DFT results

In2BAlN4 (Cm) by PBE => lowest optical phonon at the zone centre (negative if imaginary) -422.4 cm⁻¹
In2GaAlO6 (indium gallium aluminum oxide) (R3) by PBEsol => lowest optical phonon at the zone centre (negative if imaginary) 137.4 cm⁻¹
silicon(IV) oxide (P6_222) by PBEsol => lowest optical phonon at the zone centre (negative if imaginary) -65.15 cm⁻¹
Mo3NbC3Si (Immm) by PET-OMAD-S (machine-learned potential) => lowest optical phonon at the zone centre (negative if imaginary) -146.2 cm⁻¹
intermetallic La2Au4AgSn (R-3m) by MACE-MPA-0 (machine-learned potential) => lowest optical phonon at the zone centre (negative if imaginary) 25.95 cm⁻¹
SrAl2Te4 (strontium aluminum telluride) (I422), on the lattice of BaAl2Te4 by PBEsol => lowest optical phonon at the zone centre (negative if imaginary) 37.22 cm⁻¹
Al3P2As (P3m1) by GFN1-xTB (tight binding) => lowest optical phonon at the zone centre (negative if imaginary) 60.24 cm⁻¹
YC6 (yttrium carbide) (P6_3/mmc) by PBEsol => lowest optical phonon at the zone centre (negative if imaginary) 92.66 cm⁻¹
thortveitite-type cadmium diarsenate by PBEsol (remark: doubtful) => lowest optical phonon at the zone centre (negative if imaginary) -85.56 cm⁻¹
ZrO2 (P42/nmc), +1.5% biaxial strain in the (001) plane by PBE => lowest optical phonon at the zone centre (negative if imaginary) 29.92 cm⁻¹, mean electronic relative permittivity 5.519, long-wavelength refractive index (mean over directions) 2.349, birefringence (extraordinary less ordinary index) -0.194; vs expt.: ZrO2 (tetragonal, P42/nmc): refractive index = 2.05 (film, visible region, approximate); unstrained ZrO2 (phase not stated): size of the birefringence = 0.07; unstrained ZrO2 (tetragonal, P42/nmc): electronic permittivity = 4.9 (orientation average)
elemental ruthenium, +1.5% biaxial strain in the (10-10) plane by PBE => lowest optical phonon at the zone centre (negative if imaginary) 176.5 cm⁻¹
ZnTe (F-43m), -1.5% uniaxial strain along [110] by PBE => lowest optical phonon at the zone centre (negative if imaginary) 168.5 cm⁻¹
tungsten digermanide (I4/mmm), +1% biaxial strain in the (100) plane, other dimensions held by PBE => lowest optical phonon at the zone centre (negative if imaginary) 157.1 cm⁻¹
C (Fd-3m), +3% biaxial strain in the (001) plane, other dimensions held by CHGNet 0.3.0+D3(BJ) (machine-learned potential) => lowest optical phonon at the zone centre (negative if imaginary) 989.7 cm⁻¹
intermetallic Zr4IrCu3 (P4/mmm) by RPBE => lowest optical phonon at the zone centre (negative if imaginary) 20.80 cm⁻¹
boron nitride (P-6m2), +4.5% biaxial strain in the (0001) plane, other dimensions held by rev-vdW-DF2 => lowest optical phonon at the zone centre (negative if imaginary) 57.15 cm⁻¹
MoAg (Cmmm), +1% biaxial strain in the (100) plane by MACE-MPA-0 (machine-learned potential) => lowest optical phonon at the zone centre (negative if imaginary) 75.56 cm⁻¹
intermetallic NbNiAl2 (I4/mmm) by PBE => lowest optical phonon at the zone centre (negative if imaginary) 125.0 cm⁻¹
YScAl2N4 (yttrium scandium aluminum nitride) (P2/m) by SevenNet-l3i5 (machine-learned potential) => lowest optical phonon at the zone centre (negative if imaginary) 74.49 cm⁻¹
Ba2SnTi3O9 (barium tin titanium oxide) (P4/mmm) by PBEsol => lowest optical phonon at the zone centre (negative if imaginary) -175.1 cm⁻¹
aluminium nitride, -2.4% biaxial strain in the (10-10) plane by r2SCAN+D3(BJ) => lowest optical phonon at the zone centre (negative if imaginary) 249.0 cm⁻¹, mean electronic relative permittivity 4.146; vs expt.: unstrained AlN (P63mc): electronic permittivity = 4.6
MgGeN2 (P3m1) by SevenNet-l3i5 (machine-learned potential) => lowest optical phonon at the zone centre (negative if imaginary) 151.3 cm⁻¹
Ru2Nb3C2N3 (Amm2) by SevenNet-0 (machine-learned potential) => lowest optical phonon at the zone centre (negative if imaginary) -339.2 cm⁻¹
CdHgS2 (cadmium mercury sulfide) (P3m1), -1% uniaxial strain along [0001] by Stillinger-Weber (force field) => lowest optical phonon at the zone centre (negative if imaginary) 74.67 cm⁻¹